First-principles data

crystal  system  method  remark  result
gas-phase reaction AlHMe2 + NH3 → AlMe2(NH2) + H2  -  r2SCAN-D4//PBE0-D3(BJ)  not checked against measurements; the barrier from the reactants' complex may be much higher  one-step barrier height in enthalpy at 298 K with respect to the free reactants -19.5 kJ mol⁻¹
amorphous In-Ga mixed oxide with a molar In-to-Ga ratio of 2:1  In atom (bonded to 5 O; 3.63 Å from the defect) at an O vacancy holding two H (charge 0; as two H on metals; the missing O was bonded to 3 In and 1 Ga; nearest metals Ga at 1.9 Å, In at 2.2 Å, In at 2.3 Å, In at 2.5 Å and In at 3.4 Å)  DFT (r2SCAN)  such values missed their lab check, which had only other elements; a learned potential made the glass  ¹¹⁵In NQCC (C_Q) -189 MHz; quadrupolar asymmetry parameter ηQ 0.76
F⁻ + NbO₂⁺ ion-pair channel of gas-phase NbO₂F under electron impact  -  PBE0-D3(BJ)//ωB97X-D3(BJ)  not checked against measurements  Eth (thermochemical, 0 K) 10.62 eV
free pair of neutral scandium and bromine atoms  lowest-energy state found, with respect to the isolated atoms  scalar-relativistic CCSD(T)  not checked against measurements; less sure, as one determinant describes the pair poorly  two-body interaction energy at 1.1 Å separation 82.74 eV
(100) HfF₄  reaction Hf(OCH3)* + F* + Si(CH3)3(OCH3)(g) → Hf(OCH3)2* + SiF(CH3)3(g) at a top Hf atom (originally bonded to 6 F), 1.52 nm² surface cell  ωB97M-V//r2SCAN+rVV10  not checked against measurements; a state may be metastable  ΔE of ligand uptake -0.30 eV
CH₃C(CH₂)N(ads) → CH₃C(CH)N(ads) + H(ads) on Al-terminated Al₃Ta(110)  -  harmonic transition-state theory on RPBE//rev-vdW-DF2  -  base-10 logarithm of the forward reaction rate constant in s⁻¹ at 200 °C -0.4; base-10 logarithm of the forward reaction rate constant in s⁻¹ at 300 °C 1.9; base-10 logarithm of the forward reaction rate constant in s⁻¹ at 400 °C 3.5; log₁₀(k_−1/s⁻¹), reverse step, per site with θ = 1 for each reacting adsorbate, T = 300 °C 4.1
amorphous HfO₂ surface bearing 6.7 OH groups per nm²  reaction O-[C3H9Si]* + Hf(NMe2)4 → O-Hf(NMe2)3* + [C3H9Si]NMe2 (Hf(NMe2)4 = tetrakis(dimethylamido)hafnium) at a full inhibitor layer of hexamethyldisilazane (bound by SiMe3(NHSiMe3) + H* → SiC3H9* + SiC3H11N; 2.5 per nm²), 1.19 nm² supercell  optB88-vdW//r2SCAN+rVV10  not checked against measurements; an unconfirmed saddle; one patch of a glass that a learned potential made; other bonds change too  ΔE‡ relative to the separated reactants 0.61 eV; surface reaction barrier starting from the adsorbed state 1.68 eV
gas-phase reaction Pb(OiPr)4 → Pb(OH)(OiPr)3 + propene  -  PBE0-D3(BJ)  not checked against measurements  ΔH_rxn at 298 K 77.4 kJ mol⁻¹; ΔrS(298 K, 1 bar) 209 J/(mol K)
amorphous TiO₂ surface bearing 4.1 OH groups per nm²  reaction [C5H5N]H* + HfCl4 → [C5H5N]HfCl3* + HCl at a full inhibitor layer of pyridine (bound by pyridine + H* → C5H6N*; 1.4 per nm²), 1.46 nm² supercell  HSE06-D3(BJ)//r2SCAN+rVV10  not checked against measurements; one patch of a glass that a learned potential made; the reference layer relaxed to a lower form  overall energy change of reaction from isolated reactants to isolated products -1.26 eV
fluorinated α-Al₂O₃(0001) with 15.3 F/nm²  reaction Al(Me2amd)2* + F* + H(Me2amd)(g) → Al(Me2amd)3* + HF(g) (Me2amd = N,N'-dimethylacetamidinate) at a top Al atom (originally bonded to 3 O and 3 F), 1.37 nm² surface cell  rev-vdW-DF2//r2SCAN+rVV10  not checked against measurements; a state may be metastable  ΔE of ligand uptake 1.83 eV
Si  Ti hopping between interstitial positions, path: the lowest for long-range travel, charge 0  DFT (r2SCAN)  an unconfirmed saddle; this method missed its lab check  lowest principal value of the migration dipole tensor, P_saddle − ⟨P_ground⟩ with the ground state averaged over its orientations (positive when it dilates the lattice) -0.1 eV; ΔP2 (ΔP1 ≤ ΔP2 ≤ ΔP3), principal values of the saddle-point elastic dipole minus the orientation-averaged ground-state dipole, positive = expansive 3.4 eV; largest eigenvalue of ΔPij = Pij(saddle) − ⟨Pij(ground state)⟩ averaged over orientations (positive for lattice expansion) 15.2 eV
second intermediate in the aqueous cleavage of the Si-O bond of SiH3-OSiH3 (a cluster model of hydrogen silsesquioxane) by HF with H3O⁺  3 further explicit waters, etchant at 1 mol/L, its parts already together, associative path; at this point: adduct  B3LYP-D4/C-PCM  -  length of the Si–O bond to the leaving group 2.337 angstrom; Si–F bond distance (new bond) 1.688 angstrom; angle subtended at the central atom by the added group and the leaving group 178 deg